First-principles data

When a (100) slab of Zr3Se2 in I4/mmm, No. 139 (d_slab = 5.5 Å) is calculated with r2SCAN+SOC (remark: doubtful), the mean density of states in a window of roughly ±0.2 eV centred on E_F is 0.716 states/eV per atom.
We ran DFT-r2SCAN on the (101) surface of ScNiAlN in P4/nmm (9.4 Å film) and found that its mean density of states in a window of roughly ±0.2 eV centred on E_F is 0.456 states/eV per atom.
We ran DFT-PBEsol on a (110) slab of Ti2RuAu in P4/mmm, No. 123 (d_slab = 10.7 Å) (remark: doubtful) and found that its mean density of states in a window of roughly ±0.2 eV centred on E_F is 1.006 states/eV per atom.
We ran DFT-PBEsol on the (001) surface of MgScGa in Pnma (16.6 Å film) and found that its mean density of states in a window of roughly ±0.2 eV centred on E_F is 0.700 states/eV per atom.
When a slab model of the (100) surface of CeCoGeH (around 10 angstroms thick, outermost cerium swapped out for lanthanum) is calculated with DFT-r2SCAN, the mean density of states in a window of roughly ±0.2 eV centred on E_F is 0.549 states/eV per atom.
When Ti2CrCo in Fm-3m is calculated with DFT-r2SCAN (remark: doubtful), the mean density of states in a window of roughly ±0.2 eV centred on E_F is 1.035 states/eV per atom, the Fermi-surface average of v_F is 3.236 10⁵ m/s, the spin polarization near E_F is -34.85 %, the VRH shear modulus G is 59.57 GPa, the modulus of elasticity (Hill average) is 149.5 GPa and the second-order elastic constant C11 is 160.6 GPa.
We ran rev-vdW-DF2 on the (100) surface of SrAuZnSi2 in I-4m2 (4.3 Å film) and found that its mean density of states in a window of roughly ±0.2 eV centred on E_F is 0.340 states/eV per atom.
We ran HSEsol on a (11-20) slab of AuAg2In in P-3m1, No. 164 (d_slab = 9.1 Å) and found that its mean density of states in a window of roughly ±0.2 eV centred on E_F is 0.286 states/eV per atom.
We ran DFT-r2SCAN on the (110) surface of WCo3Al2 in P4/mmm (7.7 Å film) and found that its mean density of states in a window of roughly ±0.2 eV centred on E_F is 0.762 states/eV per atom.
We ran DFT-r2SCAN on a (100) slab of PuIr2Si2 in P4/nmm, No. 129 (d_slab = 8.2 Å) (remark: not the ground state) and found that its mean density of states in a window of roughly ±0.2 eV centred on E_F is 0.792 states/eV per atom, its spin polarization near E_F is 45.27 % and its largest local magnetic moment (spin contribution) is 5.020 μB.
We ran DFT-PBEsol on Ca3Mg3In2 in P-62m, No. 189 and found that its mean density of states in a window of roughly ±0.2 eV centred on E_F is 0.603 states/eV per atom.
When a (001) slab of Cr2Ta2C3 in C2/m, No. 12 (d_slab = 9.7 Å) is calculated with DFT-PBEsol, the mean density of states in a window of roughly ±0.2 eV centred on E_F is 0.557 states/eV per atom, the spin polarization near E_F is -16.37 % and the largest local magnetic moment (spin contribution) is 0.747 μB.
We ran DFT-PBEsol on CoPt2Ni3 in P-3m1, No. 164 and found that its mean density of states in a window of roughly ±0.2 eV centred on E_F is 1.350 states/eV per atom, its spin polarization near E_F is -72.31 %, its VRH shear modulus G is 115.2 GPa, its modulus of elasticity (Hill average) is 298.4 GPa, its second-order elastic constant C11 is 435.4 GPa and its second-order elastic constant C12 is 173.1 GPa.
When a (110) slab of Ag2Al in C2/c, No. 15 (d_slab = 8.2 Å) is calculated with vdW-DF2 (remark: doubtful: a label or description may not fit the structure that was computed), the mean density of states in a window of roughly ±0.2 eV centred on E_F is 0.242 states/eV per atom.
When a (010) slab of Sc3SiTe2 in C2/m, No. 12 (d_slab = 12.0 Å) is calculated with HSE12, the mean density of states in a window of roughly ±0.2 eV centred on E_F is 0.426 states/eV per atom.
When a (11-20) slab of VWTaC3 in P3m1, No. 156 (d_slab = 9.2 Å) is calculated with DFT-HSE06, the mean density of states in a window of roughly ±0.2 eV centred on E_F is 0.231 states/eV per atom.